Simulation summary

We ran r2SCAN-D4/SMD//B3LYP-D4 on Si–Si scission by 2 HF(aq) in SiH(SiH3)2-SiH3 (Si cluster model) (3 further explicit waters, etchant at 1 mol/L, its parts already together, associative path) (remark: this method missed its lab check) and found that its G_rel of the reactant complex (RC) at 25 °C, with the infinitely separated reactants set to zero is 30.6 kJ/mol, its G_rel of the 1st TS (Si–F formation with 2-fold H transfer, 25 °C, separated reactants as reference) is 118.0 kJ/mol, its Gibbs energy of the addition intermediate at 25 °C measured from the isolated reactants is 98.5 kJ/mol, its free energy of the second transition state (Si–Si bond breaking with hydrogen transfer) with respect to the isolated reactants at 25 °C is 133.3 kJ/mol and its free energy of the product complex with respect to the isolated reactants at 25 °C is -23.7 kJ/mol.
When F-atom loss on electron ionization of gaseous WHF4 (products: WHF3⁺ + F + 2 e⁻) is calculated with ωB97M-V//ωB97X-D3(BJ) (remark: not checked against measurements), the thermodynamic threshold (T = 0 K) is 13.55 eV.
We ran optB88-vdW//r2SCAN+rVV10 on the reaction O-H* + Hf(NMe2)4 → O-Hf(NMe2)3* + HNMe2 (Hf(NMe2)4 = tetrakis(dimethylamido)hafnium) at a full inhibitor layer of 1,3-dimethylimidazol-2-ylidene (bound by IMe + H* → C5H9N2*; 0.8 per nm²) on amorphous HfO2 with 6.7 OH per 100 Å² of surface (1.19 nm² cell) (remark: not checked against measurements; crowded by its periodic images; one patch of a glass that a learned potential made) and found that its Ea from the adsorbed state is 0.14 eV.
When gaseous WEt5 is calculated with ωB97M-V//PBE0-D3(BJ), the multiplicity (2S + 1) of the ground state is 2.
When 1,2,4-triazole adsorbed on Si(100)-(2×1), with one OH and one H on each dimer, and every OH on the same side of the row (coverage 0.85 per nm², intact) is calculated with r2SCAN+rVV10, the substrate deformation energy E_def,sub is 0.16 eV, the adsorbate strain energy (distortion/interaction analysis) is 0.03 eV, the interaction energy of the deformed adsorbate and surface is -1.02 eV and the nonlocal dispersion contribution to the adsorption energy is -0.20 eV.
When the reaction O-AlCl2* + H2O → O-AlCl(OH)* + HCl (co-reactant's ligand exchange; following O-H* + AlCl3 → O-AlCl2* + HCl; the grafted Al is bonded to one O and one OH of the surface) on amorphous InGaZnO4 with 6.9×10¹⁴ OH/cm² (1.16 nm² cell) is calculated with transition-state theory on ωB97M-V//r2SCAN+rVV10 (remark: r2SCAN+rVV10 missed its lab check on barriers; a higher saddle may lie on the way; one patch of a glass that a learned potential made; the barrier may be largely the molecule's release from another site; the products lie above the transition state), the log₁₀ of the rate of crossing the barrier from the gas, per free site, in s⁻¹, at p = 1 Torr and T = 200 °C is 1.2, the log₁₀ of the rate of crossing the barrier from the gas, per free site, in s⁻¹, at p = 1 Torr and T = 300 °C is 1.3, the log₁₀ of the rate of crossing the barrier from the gas, per free site, in s⁻¹, at p = 1 Torr and T = 400 °C is 1.4, the base-10 logarithm of the rate constant (s⁻¹) at 100 °C, with the adsorbed state as the initial state is 0.4, the base-10 logarithm of the rate constant (s⁻¹) at 200 °C, with the adsorbed state as the initial state is 2.9 and the base-10 logarithm of the rate constant (s⁻¹) at 300 °C, with the adsorbed state as the initial state is 4.6.
We ran a collision-limit estimate on PBE0-D3(BJ) on the gas-phase reaction SeMe2 → SeMe + Me (remark: not checked against measurements) and found that its common logarithm of an upper bound on the high-pressure-limit rate constant in s⁻¹ at 200 °C is -10.6, its common logarithm of an upper bound on the high-pressure-limit rate constant in s⁻¹ at 300 °C is -5.6 and its common logarithm of an upper bound on the high-pressure-limit rate constant in s⁻¹ at 400 °C is -2.1.
We ran PBE0-D3(BJ)//ωB97X-D3(BJ) on gaseous HfCl3(StBu) (name: (tert-butanethiolato)trichlorohafnium) (remark: not checked against measurements) and found that its vertical ionization potential is 9.19 eV, its IP_ad is 8.80 eV, its vertical electron affinity (VEA) is 0.80 eV, its adiabatic electron affinity Eea is 1.06 eV and its vertical photodetachment energy of the anion is 1.67 eV.
When AlN(0001) with 75% of the surface Al atoms terminated by NH2 and 25% by NH3, after replacement of 6.0 NH2/nm² with Cl (1.00 nm² cell) is calculated with RPBE//r2SCAN+rVV10 (remark: a rebuilt layer, which a real surface needn't reach; the polar slab has an unscreened field), the ΔV_vac relative to the unmodified surface, referenced to the bulk-like potential in the slab interior is 2.10 eV.
We ran r²SCAN on oxygen vacancy (V_O) close to the interface between amorphous HfO2 and amorphous Al2O3 (0.9 Å into the amorphous Al2O3 from interface 1, total charge 0, reaction: the O vacancy + H2 → 2 H on its cations) (remark: one path at one site in one model; not checked against measurements) and found that its energy change from the isolated neutral site and gaseous H2 to the initial state is 0.69 eV and its energy of the transition state with respect to the neutral site plus free H2 is 0.84 eV.
When an O atom (bonded to 3 In and 1 Zn; 3.96 Å from the defect) at interstitial H (charge +1; as a hydroxyl; nearest metals Zn at 2.4 Å, Zn at 2.6 Å, In at 2.6 Å, In at 2.8 Å and In at 3.0 Å) in a-In-Zn-O (cation ratio In:Zn = 1:1) is calculated with r²SCAN (remark: such values missed their lab check; a learned potential made the glass), the C_Q(¹⁷O) is 2.34 MHz and the quadrupolar asymmetry parameter ηQ is 0.65.
When BH3 adsorbed on Ru(0001), with a quarter layer of O in hcp hollows (2×2) (coverage 0.99 per nm², intact) is calculated with rev-vdW-DF2 (remark: at best metastable, as a reacted form is lower in r2SCAN+rVV10), the d_min(B_ads-Ru_surf) is 2.18 angstrom.
When the isolated neutral Cl–Te diatomic system (lowest electronic state found, relative to the separate atoms) is calculated with scalar-relativistic LDA (remark: not checked against measurements), the interaction potential at an internuclear distance of 0.25 Å is 9200.5 eV, the interaction potential at an internuclear distance of 0.3 Å is 6134.2 eV, the interaction potential at an internuclear distance of 0.35 Å is 4152.0 eV, the interaction potential at an internuclear distance of 0.4 Å is 2912.8 eV, the interaction potential at an internuclear distance of 0.45 Å is 2115.3 eV and the interaction potential at an internuclear distance of 0.5 Å is 1584.0 eV.
We ran ωB97M-V/C-PCM//B3LYP-D4 on hydrolysis of the Si–Si bond in the SiGe cluster model Si(GeH3)2(OH)-SiH3 in aqueous solution (3 further explicit waters, in pure water, an alternative to the lowest path found, associative path) (remark: this method missed its lab check) and found that its Δ‡G at 25 °C (greatest increase from the reactants or any preceding local minimum) is 120.8 kJ/mol.
When Nb_Mo–H_ad defect pair in a free-standing trigonal-prismatic (2H) MoTe2 monolayer is calculated with r2SCAN+rVV10 + spin-orbit coupling (remark: the same atoms are lower as another defect; such values missed their lab check), the (−/0) level relative to the valence band maximum is 1.33 eV, the (−/0) level's depth below the conduction band minimum is -0.30 eV and the CTL (0/-1) w.r.t. vacuum is -3.61 eV.
We ran r2SCAN+rVV10 on a surface O atom (bonded to H and 2 Al; 2.4 Å below the surface's top heavy atom; one of 3 alike) of a-Al2O3 functionalized with OH at 7.2 groups/nm² (remark: one small patch, and a learned potential made the glass; the surface is metastable, as it has a lower form) and found that its interatomic distance between bonded O and H atoms is 0.97 angstrom, its O-Al bond length (min) is 1.89 angstrom and its d_max(O–Al) is 1.95 angstrom.
When HF + SiH2F(GeH3) → SiHF2(GeH3) + H2 (in water) (undissociated molecules at 1 mol/L in pure water, no explicit solvent) is calculated with ωB97M-V/SMD//B3LYP-D4 (remark: checked against only a few measurements; the continuum hydrates HF too weakly), the ΔG at 25 °C is -110.1 kJ/mol and the reaction electronic energy is -106.1 kJ/mol.
We ran binary-encounter-Bethe (BEB) theory on Hartree-Fock orbitals with an ωB97M-V threshold on gaseous GaMe2(NMe2) (name: (dimethylamido)dimethylgallium) (remark: not checked against measurements) and found that its total ionisation cross section σ_ion for 50 eV electrons is 15.9 Å², its total ionisation cross section σ_ion for 70 eV electrons is 16.9 Å², its total ionisation cross section σ_ion for 100 eV electrons is 16.5 Å², its total ionisation cross section σ_ion for 200 eV electrons is 13.2 Å², its total ionisation cross section σ_ion for 500 eV electrons is 7.93 Å² and its total ionisation cross section σ_ion for 1000 eV electrons is 4.89 Å².
We ran RPBE on NiAl [Pm-3m] (under a constant hydrostatic pressure of 8 GPa, in shear on (110) along [001], other stresses relaxed, stress and strain counted from the hydrostatic state) (remark: past the first instability in r2SCAN) and found that its true shear stress at a shear strain of 21% is 17.5 GPa, its true shear stress at a shear strain of 24.5% is 17.7 GPa, its true shear stress at a shear strain of 28% is 17.4 GPa and its true shear stress at a shear strain of 31.5% is 16.7 GPa.
We ran r2SCAN-D4/SMD//B3LYP-D4 on HF-induced splitting of SiF3-OSi(OSiH3)3 (SiO2 model cluster) at its Si–O bond with H3O⁺ as co-reactant under aqueous conditions (3 further explicit waters, etchant at 1 mol/L, its parts already together, an alternative to the lowest path found, associative path) (remark: this method missed its lab check) and found that its Δ‡G at 25 °C (greatest increase from the reactants or any preceding local minimum) is 46.5 kJ/mol.
When Mo(CO)5 adsorbed on the Cl-precovered (2.4 nm⁻²), Si-terminated (112) surface of tetragonal MoSi2 (1.65 nm² cell) is calculated with rev-vdW-DF2, the q_ads (Bader) is -0.07 e, the adsorption-induced work function shift Δφ is 0.04 eV and the highest harmonic vibrational frequency of the adsorbate is 2044 1/cm.
We ran ωB97X-D3(BJ) on gaseous allyl⁻ (singlet, anion of: allyl radical) and found that its partial charge per CH2 group (Hirshfeld) is -0.41 e and its total Hirshfeld charge of the CH moiety is -0.17 e.
We ran HSE on missing O atom with 2 H atoms added, near the boundary of amorphous SiO2 on amorphous InGaZnO4 (1.6 Å into the amorphous SiO2 from interface 1) (remark: one site in one model; this method missed its lab check) and found that its isotropic hyperfine coupling constant A_iso of the 17O nucleus with the most spin density, charge state +1 is -33.5 MHz.
We ran r2SCAN+rVV10 on the reaction O-H* + ZrCp(NMe2)3 → O-Zr(C5H5)(NMe2)2* + HNMe2 (first ligand exchange) on hydroxylated monoclinic ZrO2(001) surface with a bridging OH density of 7.5 nm⁻² (1.07 nm² cell) (remark: not checked against measurements; includes a rearrangement after desorption) and found that its energy required to desorb the gaseous product is -0.21 eV.